First-principles data

| formula | case | theory | remark | ∠(Cl–Ru–H)_max [deg] |
|---|---|---|---|---|
| gaseous RuHCl3⁻ | doublet, anion of: trichlorohydridoruthenium | ωB97X-D3(BJ) | a ground state's spin is unsure | 99 |